Computed values

When AuKSe2 (P4/mbm) is calculated with r2SCAN+rVV10, the field gradient Vzz (Au) is 22.0 ×10²¹ V/m² and the field gradient's asymmetry (Au) is 0.39. When HfTeS4 (C2/m) is calculated with r2SCAN+rVV10 shifted to the HSE06 gap, the calculated onset above band gap is 0.26 eV and the direct absorption at 589 nm is 14 per μm.